r2SCAN+rVV10 predicts that a single Sn atom adsorbed on 4H-SiC(0001) whose top-layer Si atoms each carry one H has a nearest-neighbor H distance at the saddle point of the minimum-barrier hop of 2.56 Å, a vertical distance above the clean surface's outermost atom at the saddle of the minimum-barrier hop of 2.09 Å, a Bader partial charge at the lowest-barrier hop's transition state of 0.06 e and a size of the adatom's Hirshfeld spin moment at the activated state of the easiest hop of 1.69 μ_B.